Task: estimate the r2SCAN+rVV10 result for AtBr2Zr [Ama2, orthorhombic].
Answer: mean Bader charge (Zr) 1.74 e, mean Bader charge (At) -0.46 e and mean Bader charge (Br) -0.64 e

Task: estimate the r2SCAN result for Nb2Ni3Al intermetallic [P63/mmc, hexagonal].
Answer: mean Bader charge (Nb) 0.86 e, mean Bader charge (Ni) -1.09 e and mean Bader charge (Al) 1.54 e

Q: What does r2SCAN+rVV10 give for Sr4Bi6Se13 (strontium bismuth selenide) [P21/m, monoclinic]?
A: The mean Bader charge (Sr) is 1.53 e, the mean Bader charge (Bi) is 1.12 e and the mean Bader charge (Se) is -0.99 e.

Q: What does r2SCAN give for Zr4CuZn intermetallic [P4/mmm, tetragonal]?
A: The mean Bader charge (Cu) is -1.29 e and the mean Bader charge (Zn) is -1.19 e.